- N migration along O-Si⁴⁺-O at the Si(001)/SiO2 interface (model B, around site 10, Si-O-Si angles 137° and 121°): PET-MAD (a learned potential) reaction energy of the hop 0.645 eV, hopping barrier 2.04 eV
- Si hopping along C(for Si⁰)-C(for Si¹⁺)-O at a Si(110)/SiO2 interface, model A (entry 46: Si-Si 2.36 Å, Si-O-Si 146°) at -2.0% strain: PET-MAD (a learned potential) reaction energy of the hop -0.351 eV, hopping barrier 0.926 eV
- O jump O → Si⁴⁺ → SiH2 (SiH2 in place of O) in Si(110)/SiO2 interface model D (around no. 2, Si-O-Si bond angles of 115° and 130°): HSE06 (CP2K, on relaxed structures, test path: True) reaction energy of the hop -5.85 eV, hopping barrier 0.333 eV
- P hopping along O-Si⁴⁺-CH2(for O) at a Si(111)/SiO2 interface, model A (around 37: Si-O-Si 159° and 132°): r²SCAN (VASP, on a learned potential's structure) reaction energy of the hop 0.212 eV, hopping barrier 3.40 eV
- Si(0)-Si(III)-O hop of B at a rough interface between (001)-oriented silicon and SiO2 (entry 58, 2.32 Å Si-Si bond, 168° Si-O-Si angle): PET-MAD (a learned potential) reaction energy of the hop -0.216 eV, hopping barrier 2.14 eV
- S migration along O-Si⁴⁺-O at the Si(001)/SiO2 interface under -1.5% strain (model B, around site 6, Si-O-Si angles 128° and 131°): PET-MAD (a learned potential) reaction energy of the hop -0.763 eV, hopping barrier 0.5 eV
- O migration along the Pb–Si²⁺–CH2 path at the Si(111)/SiO2 interface, with Pb replacing Si⁰ and CH2 replacing a host O atom (model A, entry 20, Si–Si bond length 2.39 Å, Si–O–Si angle 135°): PET-MAD (a learned potential) reaction energy of the hop 0.627 eV, hopping barrier 3.01 eV
- nitrogen migrating across Si–O–Si bridge no. 31 (167°) via Si(I)–B–Ge, with B in place of O and Ge in place of Si(III), in model B of the (001) silicon/SiO2 interface strained by +8.5%: PET-MAD (a learned potential) reaction energy of the hop -0.107 eV, hopping barrier 2.35 eV
- Al migrating along the Si⁰–Si³⁺–O path at the Si(110)/SiO2 interface (model A, entry 34, Si–Si distance 2.42 Å, Si–O–Si angle 143°) under -1.2% strain: PET-MAD (a learned potential) reaction energy of the hop 0.776 eV, hopping barrier 1.66 eV
- Sb hopping along Si⁰-Si¹⁺-O at a Si(111)/SiO2 interface, model A (entry 40: Si-Si 2.33 Å, Si-O-Si 140°) at +3.6% strain: PET-MAD (a learned potential) reaction energy of the hop 0.167 eV, hopping barrier 0.571 eV
- O–Si⁴⁺–O migration pathway of phosphorus around site 36 at the interface between Si(111) and SiO2 (model A, Si–O–Si angles of 159° and 132°): PET-MAD (a learned potential) reaction energy of the hop 0.813 eV, hopping barrier 2.19 eV
- Al hopping along O-Si⁴⁺-NH(for O) in amorphous SiO2, model A (around 79: Si-O-Si 137° and 138°) at -1.5% strain: r²SCAN (VASP, on a learned potential's structure) reaction energy of the hop 0.378 eV, hopping barrier 1.33 eV
- O hopping along O-Ge(for Si⁴⁺)-O in amorphous SiO2, model E (around 31: Si-O-Si 120° and 120°): HSE06 (VASP, on relaxed structures) reaction energy of the hop 0.161 eV, hopping barrier 2.20 eV
- model B (001) Si/SiO2 interface strained by +1.4% with Zn moving along Si³⁺-O-Si⁴⁺ (crossing site 1, Si-O-Si angle 123°): DFT-HSE06 reaction energy of the hop -0.410 eV, hopping barrier 0.894 eV
- Si jump Si³⁺ → Ge → Si⁴⁺ with germanium in place of the bridging oxygen in Si(001)/SiO2 interface model A (across no. 1, Si-O-Si bond angle of 118°): PET-MAD (a learned potential) reaction energy of the hop -0.619 eV, hopping barrier 0.269 eV
- single Li hop via Si⁰-Si²⁺-O (Si(001)/SiO2 interface, model A, entry no. 12, r(Si-Si) = 2.33 Å, θ(Si-O-Si) = 138°, strain ε = +4.0%): PET-MAD (a learned potential) reaction energy of the hop 0.523 eV, hopping barrier 0.727 eV